formula	symmetry	method	result
CrH$_6$Sc$_2$	#225	r2SCAN	minimum chromium–hydrogen bond distance d$_{min}$ 1.68 angstrom; minimum scandium–hydrogen bond distance d$_{min}$ 2.31 angstrom
MoTaVW	#216	r2SCAN	real dielectric function ε$_1$(633 nm) 1.1; Im(ε) at 633 nm 27
Zr6PtC4	Cmcm	r2SCAN	minimum zirconium–carbon bond distance d$_{min}$ 2.26 angstrom; minimum zirconium–platinum bond distance d$_{min}$ 2.64 angstrom
monoclinic KMnPaO₅	C2/c	r²SCAN+U shifted to the HSE06 gap	static refractive index n(0) 2.05; electronic part of the relative permittivity (ε$_{el}$) 4.18; n at 589 nm 2.25; optical birefringence (λ → ∞) 0.128; birefringence at a wavelength of 589 nm 0.251; lowest photon energy with direct absorption coefficient α$_{dir}$ ≥ 1 μm⁻¹ 2.20 eV
VNi4Al5	P4/mmm	r2SCAN	Fermi-level density of states 0.36 per eV per atom
C$_9$H$_{18}$AgClN$_6$S$_3$	#161	r²SCAN+rVV10	heat of formation -0.18 eV/atom
CoMg$_6$MnO$_8$	#123	r²SCAN+U	bulk modulus K 169 GPa
Y2Hf2N3	C2/m	r2SCAN	EFG V$_{zz}$ (Y) -1.58 ×10²¹ V/m²; Y-site field-gradient asymmetry parameter 0.48; EFG V$_{zz}$ (Hf) -20.9 ×10²¹ V/m²; Hf-site field-gradient asymmetry parameter 0.60; Hf quadrupolar coupling magnitude 1706 MHz; frequency of the uppermost Hf NQR line 352 MHz
PdSc$_4$Zr	#123	r2SCAN	maximum ρλ over the transport axes 41.8 ×10⁻¹⁶ Ω m²
GaRu$_4$Zr$_5$	#123	r2SCAN	mean Zr Bader volume 13.7 Å^3; mean Ru Bader volume 21.6 Å^3; mean Ga Bader volume 21.1 Å^3
Au$_2$GaInSe$_4$	#82	r²SCAN+rVV10	R at λ = 450 nm 28 %; R at λ = 550 nm 30 %; R at λ = 633 nm 36 %; R at λ = 650 nm 36 %
Cu2MgSiTeSe3	Cm	r2SCAN	conduction-band density-of-states effective mass 0.17 m_e; N$_C$ (300 K) 1.8e+18 per cm³; gap to the next-higher conduction band 0.66 eV; hole effective mass 0.72 m_e; hole density-of-states effective mass 1.1 m_e; N$_v$ at room temperature 3e+19 per cm³